DFT results

HSE06+SOC run on Y4Al4O11 (#1), conduction-band electrons finished: thermopower at 600 K for a doping level of 1e+18 cm⁻³ = -699 μV K⁻¹, thermopower at 600 K for a doping level of 1e+19 cm⁻³ = -501 μV K⁻¹, thermopower at 600 K for a doping level of 1e+20 cm⁻³ = -305 μV K⁻¹, thermopower at 600 K for a doping level of 1e+21 cm⁻³ = -126 μV K⁻¹
r2SCAN+rVV10 run on indium monosulfide (#166), calculated at 300 K finished: lattice thermal conductivity along the a axis within a single 100 nm grain = 8.2 W/(m K), intragrain lattice thermal conductivity along b for a grain size of 100 nm = 8.2 W/(m K), phonon thermal conductivity in the c direction inside one 100 nm grain = 0.97 W/(m K)
r2SCAN+U run on NiPtO4 (Cmmm) finished: DOS-weighted average phonon frequency ωav = 401 1/cm, Debye characteristic temperature from the first moment of the phonon spectrum = 769 K, width of the widest forbidden frequency range between phonon bands = 14 1/cm, vibrational zero-point energy = 74.6 meV/atom, isochoric specific heat capacity (298 K) = 0.340 J/g·K
HSE06+SOC run on Cu2HgO4 (#88), holes finished: thermopower at 300 K for a doping level of 1e+18 cm⁻³ = 699 μV K⁻¹, thermopower at 300 K for a doping level of 1e+19 cm⁻³ = 501 μV K⁻¹, thermopower at 300 K for a doping level of 1e+20 cm⁻³ = 307 μV K⁻¹, thermopower at 300 K for a doping level of 1e+21 cm⁻³ = 145 μV K⁻¹
r2SCAN meta-GGA run on Sr2CuF8 (#12) (remark: has imaginary modes) finished: min. phonon freq. (imag. as negative) = -129 1/cm
r2SCAN+SOC run on AgGeBO4 (#82), holes finished: thermopower at 900 K for a doping level of 1e+18 cm⁻³ = 854 μV K⁻¹, thermopower at 900 K for a doping level of 1e+19 cm⁻³ = 656 μV K⁻¹, thermopower at 900 K for a doping level of 1e+20 cm⁻³ = 457 μV K⁻¹, thermopower at 900 K for a doping level of 1e+21 cm⁻³ = 257 μV K⁻¹
r2SCAN+rVV10 run on AuSn2As3 (#9) finished: nearest-neighbour Au–As distance = 2.49 Å, nearest-neighbour Sn–As distance = 2.61 Å
r2SCAN+rVV10 run on MnMoSe4 (#187) (remark: may be too low, without LO-TO splitting) finished: frequency of the highest phonon mode = 349 1/cm
r2SCAN meta-GGA run on marcasite-type ruthenium ditelluride (#58), calculated at 600 K finished: median mean free path (MFP) of heat-conducting phonons = 34 nm, median vg (heat carriers) = 2.4 km/s, τ_median of heat-conducting phonons = 14 ps
r2SCAN+rVV10 run on Ba2InBiO (#11), calculated at 300 K finished: κph ∥ a = 1.7 W/(m K), κph ∥ b = 2.6 W/(m K), κph ∥ c = 1.3 W/(m K)
r2SCAN meta-GGA run on BaRh2B2 (#139) finished: first moment of the normalized barium partial phonon density of states = 85 1/cm, first moment of the normalized rhodium partial phonon density of states = 190 1/cm, first moment of the normalized boron partial phonon density of states = 484 1/cm
r2SCAN+SOC run on BaAu2O4 (#88), conduction-band electrons (remark: The electrons are so heavy that they may hop rather than move in bands, which the calculation assumes) finished: thermopower at 900 K for a doping level of 1e+18 cm⁻³ = -823 μV K⁻¹, thermopower at 900 K for a doping level of 1e+19 cm⁻³ = -626 μV K⁻¹, thermopower at 900 K for a doping level of 1e+20 cm⁻³ = -428 μV K⁻¹, thermopower at 900 K for a doping level of 1e+21 cm⁻³ = -229 μV K⁻¹
r2SCAN meta-GGA run on α-strontium metasilicate, calculated at 300 K finished: phonon thermal conductivity = 3.0 W/(m K), lattice thermal conductivity κl in the absence of isotopic disorder = 3.0 W/(m K), polycrystalline lattice thermal conductivity (100 nm grain size) = 2.2 W/(m K), lattice thermal diffusivity = 1.5 mm²/s, volumetric heat capacity at constant volume = 1.95 MJ/(m³ K), heat-capacity-weighted anharmonic phonon linewidth as a percentage of frequency = 2.2
r2SCAN meta-GGA run on K2Li14Zr3O14 (#71) finished: pressure coefficient dω/dp of the highest optical phonon = 10.5 cm-1/GPa, Grueneisen coefficient of the highest-lying vibrational mode = 1.24, γ_min for phonon modes with ω ≥ 50 cm-1 = -0.8, K = 88 GPa
HSE06 hybrid DFT run on Li2UMo2O10 (P-1) finished: optical permittivity ε_opt = 3.16, refractive index (RI) = 1.78, n_max − n_min = 0.202, sub-gap reflectivity R = 0.078, electronic part of the polarisability (αel) = 22.8 Å³ per formula unit
HSE06+SOC run on Cu2HgSiTe2S2 (#5), holes finished: thermopower at 900 K for a doping level of 1e+18 cm⁻³ = 613 μV K⁻¹, thermopower at 900 K for a doping level of 1e+19 cm⁻³ = 438 μV K⁻¹, thermopower at 900 K for a doping level of 1e+20 cm⁻³ = 263 μV K⁻¹, thermopower at 900 K for a doping level of 1e+21 cm⁻³ = 137 μV K⁻¹